DFT results

Calculations on La2AuCuSe4 [Pma2] (-3.6% biaxial strain in the (001) plane) with GGA-PBEsol (remark: doubtful: the differences between the cells may be largely numerical noise or rounding) yield an electron effective mass m* of 0.41 m_e.

Calculations on PtK2C2 [P-3m1, No. 164] (applied [11-20]–[1-100] shear of +3.6%) with SCAN (remark: doubtful) yield an electron effective mass m* of 0.22 m_e.

With GGA-PBE, we obtain for SnCdSi2O7 [C2, No. 5] an electron effective mass m* of 0.36 m_e.

Calculations on calcite-type aluminium orthoborate with BLYP yield an electron effective mass m* of 0.88 m_e.

Calculations on ordered Na0.4Li0.6F [I4/mmm, No. 139] (-3% (001) biaxial strain) with GGA-PBEsol yield an electron effective mass m* of 0.81 m_e.

With GGA-PBE, we obtain for Mg3P2 (trimagnesium diphosphide) [P-3m1, No. 164] an electron effective mass m* of 0.34 m_e.

With vdW-DF2, we obtain for TiZrSr2O6 [Pmna, No. 53] (remark: doubtful) an electron effective mass m* of 0.87 m_e.

With GGA-PBEsol, we obtain for Cd4MgSe2Te3 [I-4m2, No. 119] (uniaxially strained by +0.75% along [110]) an electron effective mass m* of 0.07 m_e.

With GGA-PBE, we obtain for Mg2Zn5O7 [R3m] an electron effective mass m* of 0.20 m_e.

Calculations on WO2Cl2 [Pmc21] (-1% uniaxial strain along [100]) with r2SCAN+rVV10 (remark: doubtful) yield an electron effective mass m* of 0.67 m_e.

With SCAN, we obtain for PbAl2ZrO6 [R32] (on the lattice of BaAl2ZrO6) an electron effective mass m* of 1.37 m_e.

Calculations on GeSi2N4 [P2_1/m, No. 11] with vdW-DF yield an electron effective mass m* of 0.51 m_e.